Simulation summary

atomic Al adsorbed on Al/Rh-terminated RhAl(110) precovered with 4.0 Cl per nm², 1.01 nm² of surface per periodic cell | rev-vdW-DF2 (remark: the layer rearranges into a higher form than its reference, and a lower one may exist; an adsorbed state may be short-lived) | shortest adsorbate-to-substrate Al–Rh bond distance: 2.38 angstrom | shortest bond from adsorbate Al to surface Al: 2.83 angstrom